Crystal & System & Method & Remark & Result \\
\hline
atomic Br adsorbed on bare C54-TiSi2(001) & coverage 0.64 per nm² & vdW-DF2 & the clean slab may have lower forms; the thin slab distorts; the surface is metastable, as it has a lower form; a bond of the surface opens & shortest bond from adsorbate Br to surface Ti 2.67 Å \\
HBr adsorbed on chlorinated rutile TiO2(110), with 2.6 terminal Cl and 2.6 bridging Cl per nm² & coverage 0.87 per nm², intact & r2SCAN+rVV10 & at best metastable, as a reacted form is lower in r2SCAN+rVV10 & shortest bond from adsorbate Br to surface Ti 2.94 Å; shortest hydrogen bond (Br-H···Cl, from the adsorbate's H to the acceptor) 2.21 Å; largest change in Br-H bond length on adsorption 0.027 Å \\
Br2 on unpassivated TiN(100) & coverage 0.86 per nm², reacted: split into 2 × Br (on Ti), 1 Br-Br bond opened & rev-vdW-DF2 & - & shortest bond from adsorbate Br to surface Ti 2.51 Å \\